Simulation summary

Calculations on SbSe7Sn4 (space group #8) with r2SCAN+rVV10 yield a 11 component of the elastic stiffness tensor in Voigt notation of 49.0 GPa, a 12 component of the elastic stiffness tensor in Voigt notation of 34.0 GPa, a 13 component of the elastic stiffness tensor in Voigt notation of 21.6 GPa, a 22 component of the elastic stiffness tensor in Voigt notation of 72.9 GPa, a 23 component of the elastic stiffness tensor in Voigt notation of 28.2 GPa and a 33 component of the elastic stiffness tensor in Voigt notation of 37.8 GPa.